{"compound": "MgH₄O₂Br₂", "space_group": "C2/m", "method": "OFR2", "average volume per atom [Å^3/atom]": 15.3}
{"compound": "KBaSb", "space_group": "P6₃/mmc", "method": "HSE06", "average volume per atom [Å^3/atom]": 39.5}
{"compound": "AgPN₂", "space_group": "I-42d", "method": "optB88-vdW", "average volume per atom [Å^3/atom]": 11.3}
{"compound": "NaLuO₂", "space_group": "P6₃/mmc", "method": "r²SCAN", "average volume per atom [Å^3/atom]": 13.3}